Relaxed structures from a DFT study of N on As's site at the As core of the 30° Shockley partial in GaAs (F-43m)

They can include metastable forms and reference structures, such as a clean host or a free molecule. Learned potentials proposed many of the starting structures, and made any amorphous part.

The defect in the dipole's cell (As287Ga288N, charge -1, net moment 1 μB), relaxed in r2SCAN:
576
Lattice="21.4436 -19.6645 0.9696 20.3312 19.6645 -0.8532 0 0 16.0337" pbc="T T T"
As 12.5 9.406 -0.363
Ga 28.725 10.253 -0.285
As 17.182 6.12 -0.186
As 24.15 6.125 -0.151
Ga 19.505 6.934 -0.153
Ga 26.456 6.947 -0.204
As 19.49 9.391 -0.163
As 26.43 9.401 -0.206
Ga 14.832 10.214 -0.234
Ga 21.809 10.211 -0.156
As 14.861 12.675 -0.205
Ga 24.211 3.671 -0.099
As 21.823 12.667 -0.119
Ga 17.194 13.486 -0.13
Ga 24.138 13.493 -0.147
As 24.184 15.947 -0.065
Ga 15.041 0.39 0.023
As 17.262 15.942 -0.043
Ga 19.598 16.773 -0.016
Ga 26.858 -2.86 0.236
Ga 12.925 -2.891 0.295
As 29.296 -6.939 0.401
As 10.638 -3.691 0.426
As 31.645 -3.585 0.396
Ga 10.682 -6.135 0.453
Ga 31.625 -6.069 0.495
As 8.39 -6.974 0.602
Ga 6.16 -2.872 0.729
As 6.444 -0.421 0.818
Ga 34.004 -2.807 0.863
Ga 4.121 0.402 0.935
As 41.24 -0.428 1.099
Ga 38.949 0.411 1.163
As 4.271 2.861 1.201
Ga 6.637 3.626 1.244
As 34.167 -0.364 1.283
As 6.661 6.103 1.356
Ga 34.49 3.751 1.507
As 34.526 6.194 1.535
Ga 8.99 6.923 1.552
Ga 11.331 10.251 1.616
As 11.399 2.819 1.677
As 32.191 2.996 1.676
As 13.683 6.124 1.721
Ga 29.906 7.005 1.672
As 29.888 9.445 1.693
Ga 13.719 3.663 1.797
Ga 27.675 3.681 1.85
As 27.62 6.138 1.791
Ga 16.01 6.939 1.805
As 16.001 9.398 1.784
As 22.958 9.384 1.845
Ga 18.327 10.211 1.839
Ga 25.268 10.2 1.809
As 25.261 12.648 1.846
As 18.412 2.85 1.902
As 25.377 2.855 1.909
Ga 20.728 3.662 1.916
As 20.671 6.116 1.86
Ga 22.984 6.931 1.853
As 18.348 12.669 1.876
Ga 20.67 13.489 1.894
As 23.209 -0.423 2.043
As 30.042 -0.408 1.955
Ga 11.661 0.396 2.047
Ga 18.521 0.399 2.042
Ga 25.511 0.401 2.007
As 20.728 15.946 1.98
Ga 23.049 16.781 1.959
As 16.21 -0.42 2.066
As 18.742 -16.79 2.21
Ga 21.058 -15.964 2.177
As 21.036 -3.688 2.185
Ga 16.382 -2.868 2.204
Ga 23.348 -2.875 2.189
As 21.114 -13.508 2.253
Ga 16.499 -12.668 2.312
Ga 23.436 -12.693 2.261
As 16.5 -10.218 2.333
As 23.454 -10.234 2.29
Ga 18.81 -9.407 2.29
Ga 25.781 -9.423 2.332
As 18.786 -6.955 2.27
As 25.769 -6.964 2.306
Ga 14.143 -6.149 2.345
Ga 21.098 -6.141 2.255
As 14.093 -3.702 2.29
As 28.051 -3.68 2.284
Ga 30.373 -2.822 2.321
Ga 11.862 -9.399 2.446
Ga 28.094 -6.138 2.377
Ga 32.171 0.655 2.377
As 30.453 -10.262 2.483
As 11.834 -6.947 2.455
As 32.796 -6.936 2.535
Ga 9.541 -3.013 2.515
Ga 7.231 -6.205 2.634
As 9.563 -0.614 2.63
As 7.239 -3.771 2.703
Ga 35.139 -6.151 2.758
As 35.196 -3.692 2.845
Ga 37.554 -2.891 2.939
As 2.912 -0.419 2.933
Ga 0.609 0.412 3.009
Ga 7.434 0.434 2.959
As 37.798 -0.436 3.147
Ga 35.514 0.368 3.247
As 7.778 2.852 3.303
As 35.62 2.859 3.461
Ga 10.16 3.582 3.619
As 10.161 6.071 3.596
Ga 33.374 7.005 3.554
As 12.495 9.405 3.65
Ga 31.083 3.849 3.69
As 31.048 6.265 3.679
Ga 12.489 6.928 3.699
Ga 28.733 10.216 3.725
As 14.917 2.843 3.84
As 28.839 2.862 3.842
As 17.184 6.12 3.825
Ga 26.459 6.943 3.802
As 19.487 9.388 3.846
As 26.428 9.392 3.802
Ga 14.828 10.219 3.776
As 14.851 12.683 3.807
As 21.905 2.848 3.93
Ga 17.239 3.664 3.891
Ga 24.209 3.665 3.907
As 24.152 6.119 3.855
Ga 19.505 6.933 3.858
Ga 21.804 10.205 3.854
As 21.813 12.66 3.891
Ga 17.185 13.489 3.883
Ga 24.126 13.48 3.866
As 24.168 15.936 3.944
As 19.735 -0.421 4.042
Ga 22.036 0.396 4.031
Ga 28.909 0.381 3.978
As 17.243 15.945 3.976
Ga 19.574 16.777 3.996
As 26.622 -0.423 4.055
Ga 15.056 0.394 4.077
As 22.207 -16.789 4.171
Ga 17.585 -15.965 4.231
Ga 24.541 -15.968 4.178
As 17.564 -3.69 4.204
As 24.528 -3.696 4.217
Ga 19.865 -2.872 4.177
As 12.74 -0.442 4.166
As 17.642 -13.506 4.299
As 24.597 -13.51 4.265
Ga 19.954 -12.687 4.264
Ga 26.934 -12.71 4.32
As 19.967 -10.23 4.291
As 26.958 -10.241 4.347
Ga 15.345 -9.41 4.348
Ga 22.284 -9.416 4.289
As 15.32 -6.964 4.332
As 22.265 -6.96 4.269
Ga 24.586 -6.15 4.294
Ga 17.623 -6.142 4.273
Ga 12.936 -2.891 4.297
Ga 26.846 -2.868 4.251
As 13.038 -10.221 4.422
As 29.3 -6.935 4.409
As 31.661 -3.583 4.4
Ga 29.288 -9.411 4.459
Ga 10.689 -6.192 4.508
Ga 31.631 -6.067 4.501
As 10.664 -3.745 4.543
As 8.387 -7.008 4.615
Ga 6.151 -2.913 4.743
Ga 34.044 -2.844 4.856
As 6.293 -0.446 4.92
Ga 32.257 0.651 4.862
Ga 4.018 0.417 4.983
As 41.188 -0.422 5.112
Ga 38.892 0.412 5.194
As 4.24 2.874 5.219
As 34.383 -0.429 5.277
Ga 6.587 3.692 5.289
As 6.643 6.147 5.38
Ga 34.511 3.759 5.484
As 34.531 6.202 5.541
As 32.228 2.977 5.639
Ga 8.988 6.928 5.561
Ga 11.329 10.256 5.625
As 11.379 2.775 5.711
As 13.673 6.107 5.732
Ga 29.901 7 5.714
As 29.89 9.433 5.719
Ga 13.714 3.64 5.81
Ga 27.665 3.679 5.829
As 27.613 6.134 5.801
Ga 16.003 6.93 5.813
As 15.995 9.39 5.791
Ga 18.322 10.203 5.847
Ga 25.268 10.193 5.818
As 30.24 -0.35 5.948
As 18.43 2.852 5.912
As 25.368 2.851 5.919
Ga 20.74 3.665 5.926
As 20.677 6.118 5.869
Ga 22.989 6.93 5.86
As 22.958 9.382 5.854
As 25.258 12.641 5.856
As 18.341 12.66 5.882
Ga 20.661 13.482 5.903
Ga 18.588 0.401 6.036
Ga 25.47 0.397 6.044
As 20.711 15.937 5.983
Ga 23.025 16.774 5.965
As 16.301 -0.428 6.055
As 23.177 -0.427 6.067
As 18.726 -16.788 6.22
Ga 21.044 -15.961 6.186
As 21.033 -3.69 6.198
Ga 16.41 -2.879 6.206
Ga 23.344 -2.878 6.201
Ga 11.619 0.362 6.233
As 21.109 -13.505 6.261
Ga 16.505 -12.667 6.319
Ga 23.431 -12.685 6.269
As 16.502 -10.218 6.345
As 23.454 -10.228 6.297
Ga 18.811 -9.407 6.301
Ga 25.783 -9.418 6.34
As 18.784 -6.954 6.283
As 25.777 -6.956 6.313
Ga 14.164 -6.168 6.345
Ga 21.096 -6.143 6.266
As 14.121 -3.717 6.279
As 28.073 -3.66 6.288
Ga 30.401 -2.784 6.319
Ga 28.105 -6.123 6.384
As 30.452 -10.259 6.492
Ga 11.882 -9.463 6.451
As 11.878 -7.033 6.456
As 32.792 -6.932 6.547
Ga 7.231 -6.221 6.64
Ga 9.528 -3.027 6.622
As 7.226 -3.782 6.724
Ga 35.134 -6.147 6.778
As 35.18 -3.687 6.881
Ga 37.533 -2.876 6.961
As 2.831 -0.424 6.952
Ga 0.559 0.418 7.013
Ga 7.337 0.427 6.977
As 9.509 -0.628 7.225
As 37.724 -0.415 7.2
Ga 35.424 0.447 7.334
As 7.757 2.847 7.3
As 35.603 2.907 7.481
Ga 10.151 3.591 7.636
As 10.154 6.075 7.604
Ga 33.373 6.99 7.575
Ga 31.084 3.727 7.679
As 31.069 6.179 7.683
Ga 12.486 6.928 7.707
As 12.494 9.404 7.656
Ga 28.724 10.221 7.734
As 14.94 2.845 7.847
As 28.81 2.883 7.842
As 17.191 6.128 7.832
Ga 26.454 6.934 7.815
As 26.426 9.384 7.812
Ga 14.828 10.212 7.785
As 14.856 12.674 7.814
Ga 28.993 0.438 7.914
As 21.906 2.847 7.944
Ga 17.251 3.675 7.896
Ga 24.211 3.666 7.92
As 24.147 6.118 7.867
Ga 19.511 6.937 7.866
As 19.487 9.39 7.855
Ga 21.804 10.204 7.863
As 21.807 12.658 7.899
Ga 17.188 13.485 7.89
Ga 24.118 13.475 7.873
As 24.14 15.927 7.949
As 26.69 -0.412 8.032
As 17.251 15.942 7.976
Ga 19.582 16.775 8.007
As 12.959 -0.465 8.13
As 19.716 -0.42 8.081
Ga 15.202 0.404 8.06
Ga 22.017 0.394 8.061
As 22.189 -16.785 8.18
Ga 17.586 -15.959 8.249
Ga 24.517 -15.954 8.193
As 17.562 -3.691 8.224
As 24.536 -3.69 8.225
Ga 19.863 -2.871 8.191
As 17.641 -13.501 8.312
As 24.588 -13.499 8.276
Ga 19.955 -12.686 8.277
Ga 26.921 -12.692 8.347
As 19.969 -10.228 8.302
Ga 22.287 -9.414 8.3
As 22.27 -6.958 8.278
Ga 17.619 -6.143 8.289
Ga 24.592 -6.147 8.302
Ga 12.987 -2.924 8.296
Ga 26.855 -2.86 8.253
As 26.952 -10.229 8.363
Ga 15.339 -9.415 8.362
As 15.315 -6.966 8.352
As 29.296 -6.936 8.419
As 31.646 -3.583 8.413
As 13.031 -10.228 8.459
Ga 29.287 -9.411 8.469
Ga 10.733 -6.308 8.491
Ga 31.626 -6.066 8.513
As 10.758 -3.903 8.493
As 8.395 -7.013 8.618
Ga 6.107 -2.908 8.748
Ga 34.006 -2.805 8.881
As 6.14 -0.437 8.902
Ga 3.907 0.436 9
As 41.219 -0.427 9.139
Ga 38.935 0.41 9.191
As 4.222 2.88 9.225
As 34.175 -0.363 9.3
Ga 6.585 3.676 9.297
As 6.639 6.136 9.392
Ga 34.493 3.749 9.529
As 34.527 6.192 9.563
Ga 8.984 6.922 9.575
Ga 11.329 10.25 9.635
As 11.418 2.796 9.7
As 32.192 2.995 9.695
As 13.684 6.124 9.736
Ga 29.907 7 9.694
As 29.891 9.44 9.719
As 9.58 -0.632 9.756
Ga 13.729 3.664 9.809
As 27.62 6.136 9.812
Ga 16.011 6.94 9.821
As 16 9.398 9.802
Ga 25.272 10.203 9.824
As 18.422 2.852 9.926
As 25.377 2.854 9.929
Ga 20.734 3.666 9.936
Ga 27.675 3.679 9.869
As 20.675 6.119 9.879
Ga 22.988 6.934 9.872
As 22.962 9.386 9.863
Ga 18.326 10.21 9.858
As 18.344 12.667 9.895
As 25.269 12.651 9.856
Ga 20.666 13.486 9.916
As 30.043 -0.407 9.972
Ga 25.51 0.4 10.027
As 20.717 15.942 9.999
Ga 23.035 16.776 9.982
As 16.259 -0.42 10.128
As 23.207 -0.423 10.067
Ga 11.767 0.373 10.073
Ga 18.556 0.402 10.083
As 18.733 -16.789 10.232
Ga 21.046 -15.96 10.203
As 21.037 -3.688 10.209
Ga 16.406 -2.871 10.226
Ga 23.349 -2.875 10.209
As 21.109 -13.504 10.274
Ga 16.501 -12.669 10.334
Ga 23.431 -12.688 10.288
As 23.451 -10.231 10.311
Ga 18.811 -9.408 10.311
As 18.787 -6.955 10.294
As 25.768 -6.963 10.327
Ga 21.099 -6.142 10.276
As 14.122 -3.711 10.311
As 28.05 -3.679 10.301
Ga 30.372 -2.821 10.338
As 16.501 -10.219 10.357
Ga 25.778 -9.422 10.36
Ga 14.155 -6.159 10.365
Ga 28.093 -6.136 10.396
Ga 9.574 -3.011 10.427
Ga 32.175 0.654 10.395
As 30.45 -10.263 10.501
Ga 11.874 -9.429 10.492
As 11.858 -6.988 10.524
As 32.795 -6.936 10.554
Ga 7.241 -6.197 10.636
As 7.263 -3.761 10.69
Ga 35.137 -6.152 10.777
Ga 7.503 0.377 10.788
As 35.194 -3.693 10.865
Ga 37.552 -2.891 10.963
As 2.859 -0.426 11.019
Ga 0.573 0.415 11.069
As 37.798 -0.438 11.18
Ga 35.514 0.366 11.273
As 7.801 2.803 11.273
As 35.621 2.856 11.483
Ga 10.165 3.567 11.638
As 10.161 6.059 11.606
Ga 33.376 7.005 11.587
Ga 31.084 3.85 11.71
As 31.049 6.266 11.702
Ga 12.485 6.919 11.716
As 12.494 9.398 11.666
Ga 28.737 10.242 11.743
As 17.183 6.119 11.841
Ga 26.462 6.955 11.821
As 26.435 9.407 11.82
Ga 14.825 10.215 11.795
As 14.851 12.68 11.826
As 14.911 2.842 11.855
As 28.84 2.863 11.861
Ga 17.233 3.663 11.908
Ga 24.212 3.67 11.927
As 24.157 6.126 11.874
Ga 19.505 6.934 11.876
As 19.491 9.39 11.863
Ga 21.809 10.21 11.872
As 21.826 12.665 11.906
Ga 17.185 13.486 11.904
Ga 24.141 13.49 11.879
As 24.194 15.943 11.945
Ga 28.911 0.381 11.996
As 21.908 2.851 11.951
As 17.246 15.943 11.998
Ga 19.579 16.773 12.022
As 19.74 -0.419 12.086
As 26.624 -0.423 12.074
Ga 15.012 0.396 12.099
Ga 22.039 0.399 12.062
As 22.198 -16.787 12.197
Ga 24.533 -15.963 12.216
As 17.563 -3.688 12.237
As 24.528 -3.695 12.237
Ga 19.864 -2.871 12.203
As 12.691 -0.431 12.207
Ga 17.584 -15.965 12.255
As 17.642 -13.506 12.321
As 24.593 -13.507 12.294
Ga 19.954 -12.687 12.288
As 19.967 -10.23 12.313
Ga 22.284 -9.415 12.312
As 22.265 -6.96 12.29
Ga 17.623 -6.139 12.298
Ga 24.586 -6.149 12.315
Ga 12.926 -2.873 12.281
Ga 26.846 -2.867 12.27
Ga 26.933 -12.713 12.37
As 26.957 -10.243 12.377
Ga 15.345 -9.403 12.373
As 15.319 -6.956 12.363
As 29.299 -6.936 12.426
As 31.66 -3.584 12.418
As 13.041 -10.221 12.471
Ga 29.287 -9.411 12.478
Ga 10.67 -6.096 12.513
Ga 31.63 -6.068 12.519
As 10.63 -3.625 12.529
As 8.392 -6.975 12.628
Ga 6.179 -2.889 12.737
Ga 34.042 -2.846 12.875
As 6.476 -0.447 12.876
Ga 32.256 0.649 12.88
Ga 4.157 0.4 12.98
As 41.186 -0.427 13.168
Ga 38.891 0.411 13.233
As 4.279 2.86 13.228
As 34.379 -0.432 13.299
Ga 6.651 3.606 13.314
As 6.667 6.089 13.402
Ga 34.511 3.756 13.505
As 34.534 6.197 13.565
Ga 8.993 6.923 13.573
Ga 11.33 10.252 13.641
As 11.323 2.686 13.717
As 32.228 2.976 13.658
As 13.653 6.069 13.745
Ga 29.902 7.016 13.731
As 29.888 9.454 13.737
Ga 13.661 3.584 13.82
Ga 27.667 3.687 13.847
As 27.616 6.143 13.818
Ga 15.986 6.91 13.827
As 15.991 9.377 13.807
Ga 25.286 10.232 13.835
As 18.422 2.854 13.93
As 25.371 2.856 13.937
Ga 20.736 3.669 13.943
As 20.68 6.124 13.886
Ga 22.995 6.945 13.877
As 22.974 9.401 13.87
Ga 18.32 10.198 13.864
As 18.348 12.658 13.899
As 25.299 12.69 13.869
Ga 20.672 13.483 13.919
As 30.24 -0.351 13.966
As 20.74 15.94 13.999
Ga 23.067 16.773 13.976
As 16.245 -0.42 14.086
As 23.183 -0.425 14.09
Ga 18.547 0.403 14.063
Ga 25.475 0.401 14.063
As 18.728 -16.789 14.243
Ga 21.048 -15.963 14.213
As 21.033 -3.689 14.22
Ga 16.376 -2.871 14.226
Ga 23.344 -2.876 14.22
Ga 11.222 0.197 14.182
As 21.109 -13.506 14.284
Ga 16.505 -12.664 14.339
Ga 23.432 -12.688 14.297
As 23.455 -10.23 14.319
Ga 18.811 -9.405 14.321
As 18.784 -6.953 14.305
As 25.777 -6.955 14.333
Ga 21.095 -6.142 14.287
As 14.081 -3.687 14.302
As 28.074 -3.661 14.306
Ga 30.401 -2.785 14.337
As 16.503 -10.215 14.366
Ga 25.783 -9.417 14.364
Ga 14.145 -6.134 14.364
Ga 28.105 -6.124 14.402
As 30.453 -10.263 14.506
Ga 11.865 -9.401 14.474
As 11.843 -6.952 14.477
Ga 9.526 -2.556 14.544
N 9.563 -0.653 14.521
As 32.792 -6.934 14.564
Ga 7.275 -6.121 14.654
As 7.309 -3.665 14.725
Ga 35.133 -6.149 14.795
As 35.181 -3.689 14.898
Ga 7.913 0.216 14.867
Ga 37.534 -2.879 14.98
As 2.941 -0.429 14.955
Ga 0.638 0.413 15.032
As 37.715 -0.419 15.224
As 7.863 2.723 15.306
Ga 35.418 0.445 15.355
As 35.605 2.904 15.5
Ga 10.161 3.62 15.625
As 10.169 6.093 15.615
Ga 33.369 7.004 15.585
Ga 31.084 3.731 15.694
As 31.068 6.184 15.696
Ga 12.495 6.932 15.718
Ga 28.996 0.44 15.93
As 14.908 2.838 15.86
As 28.811 2.886 15.857
Ga 17.228 3.665 15.909
As 26.694 -0.411 16.049
As 21.905 2.849 15.96
As 12.752 -0.459 16.088
As 19.705 -0.419 16.09
Ga 22.009 0.396 16.075
As 22.218 -16.789 16.195
Ga 24.554 -15.975 16.206
As 17.546 -3.685 16.238
As 24.538 -3.689 16.241
Ga 19.851 -2.87 16.207
Ga 17.587 -15.96 16.267
As 17.642 -13.502 16.329
As 24.603 -13.515 16.292
Ga 19.955 -12.686 16.295
As 19.971 -10.229 16.319
Ga 22.288 -9.414 16.318
As 22.271 -6.958 16.295
Ga 17.611 -6.138 16.305
Ga 24.592 -6.145 16.319
Ga 26.94 -12.714 16.354
As 26.959 -10.245 16.376
Ga 15.334 -9.403 16.376
As 15.304 -6.953 16.363
As 13.024 -10.21 16.462
Ga 29.288 -9.415 16.484
